MgPtSi (space group Pnma) by r²SCAN → stiffness matrix element C44 78.7 GPa, stiffness matrix element C55 18.4 GPa, stiffness matrix element C66 40.3 GPa
BiCl2F (space group Immm) by r²SCAN+rVV10 → formation energy from the elements -1.64 eV per atom
O32 Pd16 Sr3 (space group P-1, No. 2) by r²SCAN → average net Bader charge per Sr atom 1.70 e, average net Bader charge per Pd atom 1.43 e, average net Bader charge per O atom -0.87 e
Pd1 Si2 Y3 Zn3 (space group P-62m, No. 189) by r²SCAN → avg. Bader vol. (Y) 15.6 Å^3, avg. Bader vol. (Pd) 23.3 Å^3, avg. Bader vol. (Zn) 17.0 Å^3, avg. Bader vol. (Si) 25.9 Å^3